Ru thermal ALD on Ru(0001) with Ru(TMM)(CO)3 as the precursor and H2O as the co-reactant, doses: 10 Pa for 2 s then 100 Pa for 10 s, with 5 s purges, tmm: trimethylenemethane by a mean-field microkinetic model on RPBE//rev-vdW-DF2 (worse than guessing on published processes) (remark: this model missed its lab check; the model has no sink for the precursor's carbon, so any that stays limits growth; self-limited growth) → net growth per cycle of ruthenium at a deposition temperature of 400 °C 1.6 atoms/nm²
reduced-density amorphous InGaZnO4 (ρ = 5.24 g cm⁻³), In atom (bonded to 5 O; 3.88 Å from the defect) at interstitial H (charge -1; as H on metal; nearest metals Zn at 1.6 Å, Zn at 1.7 Å, In at 3.3 Å, Zn at 3.4 Å and Zn at 3.4 Å) by HSE06 on r²SCAN geometries (remark: such values missed their lab check, which had only other elements; a learned potential made the glass; usually not the lowest form at this charge) → indium-115 quadrupolar coupling C_Q 148 MHz
Ru_Ni substitutional defect 4.4 Å beneath the Ni-terminated (100) surface of δ-Ni2Si, shortest axis b, longest axis c by rev-vdW-DF2 → height h of Ru above the top atoms of the bare surface -4.33 Å, off-centre displacement of the ruthenium atom 0.08 Å, distance from the ruthenium atom to its nearest silicon neighbor 2.39 Å, distance from the ruthenium atom to its nearest nickel neighbor 2.62 Å, Bader effective charge of Ru -0.54 e, largest shift in a host atom's position 0.17 Å
the reaction Rh(s) + RhF6(g) → 2 RhF3(s) by rev-vdW-DF2 (remark: this method missed its lab check, putting depositions too far uphill) → ZPE-uncorrected reaction energy (electronic energies only) -3.86 eV, Gibbs reaction energy at 200 °C, all gases at 1 bar each -2.72 eV, Gibbs reaction energy at 300 °C, all gases at 1 bar each -2.49 eV, Gibbs reaction energy at 400 °C, all gases at 1 bar each -2.27 eV
amorphous Ga2O3, reaction Ga-O + H2O → Ga-OH + H-O of one molecule with one Ga-O bond, lowest found in a search over such bonds by r²SCAN+rVV10 (remark: this method missed its lab check on reaction energies; a learned potential made the glass; the search is unsure in glasses with a metal; the attacked bond doesn't fully break) → ΔE_rxn (vs. free molecule + empty glass, negative = favourable) -1.34 eV
clean (110) facet of W, reaction Mo(cht)(CO)3 → Mo(cht)(CO)2* + CO* (Mo(cht)(CO)3 = tricarbonyl(cycloheptatriene)molybdenum) at a full inhibitor layer of bis(dimethylamino)dimethylsilane (bound by SiMe2(NMe2)2 → SiC4H12N* + C2H6N*; 1.3 per nm²), 1.48 nm² supercell by optB88-vdW//r²SCAN+rVV10 (remark: not checked against measurements; a spectator ligand has slipped on or left its metal; the inhibitors move aside, over an unknown barrier) → energy change of reaction from isolated reactants to adsorbed products -1.91 eV
step in which adsorbed Al(CH3)2Cl and adsorbed CuI react to give adsorbed Al(CH3)2ClI and adsorbed Cu on Al-terminated θ-CuAl2(001) by RPBE//rev-vdW-DF2 (remark: only an estimate, as no saddle converged) → reaction barrier referenced to the separately adsorbed reactants 0.82 eV
nitrogen substituting for oxygen in amorphous indium zinc oxide with In:Zn = 5:1, charge state -1, nitride ion, bond lengths N–Zn 1.94 Å and N–In 2.15, 2.17 and 2.18 Å by DFT-r2SCAN (remark: a learned potential made the glass; in a larger cell the conduction band may take its electrons) → maximum harmonic wavenumber ν̃_max of the defect atoms, host held fixed 594 cm^-1, Bader charge of that N -1.52 e